{"compound": "AlCd2AgS4", "space_group": "No. 121", "system": "tin dopant on an aluminum site (Sn_Al), on 1 of 4 sublattice sites", "method": "vdW-DF2", "remark": "doubtful: it includes the strain energy of another functional's geometry", "energy of substitution [eV]": 3.06}
{"compound": "Cu4RhTa", "space_group": "No. 216", "system": "iridium dopant on a rhodium site (Ir_Rh), on 1 of 4 sublattice sites", "method": "r2SCAN", "energy of substitution [eV]": -0.09}
{"compound": "4M-yttrium selenide fluoride", "system": "iodine dopant on a selenium site (I_Se) (site 4 of 4), on 1 of 16 sublattice sites", "method": "r2SCAN", "energy of substitution [eV]": 2.00}
{"compound": "In3Pt2", "space_group": "No. 164", "system": "yttrium dopant on an indium site (Y_In) (11-fold site), on 1 of 18 sublattice sites", "method": "rMS-RPBEl", "remark": "doubtful", "energy of substitution [eV]": -1.40}
{"compound": "Al2Ti6O", "space_group": "No. 225", "system": "tungsten dopant on a titanium site (W_Ti), on 1 of 24 sublattice sites", "method": "PBEsol", "remark": "doubtful", "energy of substitution [eV]": 0.97}
{"compound": "BaV2P2", "space_group": "I4/mmm", "system": "C substituting for P, 1 in 10", "method": "r2SCAN", "energy of substitution [eV]": 1.81}
{"compound": "In2NP", "space_group": "No. 156", "system": "zirconium dopant on an indium site (Zr_In) (site 2 of 6), on 1 of 18 sublattice sites", "method": "N12", "remark": "doubtful: it includes the strain energy of another functional's geometry", "energy of substitution [eV]": -1.60}
{"compound": "FeLaCN", "space_group": "No. 129", "system": "manganese dopant on an iron site (Mn_Fe), on 1 of 8 sublattice sites", "method": "r2SCAN", "remark": "doubtful: the cells may be in different spin or electronic states, so their differences needn't come from the stated change", "energy of substitution [eV]": -1.68}
{"compound": "CrMoNbTa", "space_group": "No. 216", "system": "vanadium dopant on a molybdenum site, on 1 of 8 sublattice sites", "method": "SevenNet-l3i5 (machine-learned potential)", "energy of substitution [eV]": 0.16}
{"compound": "AlCu3Ca4", "space_group": "No. 25", "system": "silver dopant on a copper site (Ag_Cu) (site 1 of 3), on 1 of 12 sublattice sites", "method": "PBEsol", "energy of substitution [eV]": -0.39}
{"compound": "hexagonal gallium sesquisulfide", "system": "aluminum dopant on a gallium site (Al_Ga) (site 2 of 2), on 1 of 12 sublattice sites", "method": "LDA", "remark": "doubtful: it includes the strain energy of another functional's geometry", "energy of substitution [eV]": -0.99}
{"compound": "VW2GeSi5", "space_group": "I4mm", "system": "Ta substituting for V, 1 in 4", "method": "HSE06", "energy of substitution [eV]": 0.14}